Y₂Pd₅Ga₄ (Fmmm) | r²SCAN | Bader partial charge averaged over Y sites 1.81 e | Bader partial charge averaged over Pd sites -0.86 e | Bader partial charge averaged over Ga sites 0.17 e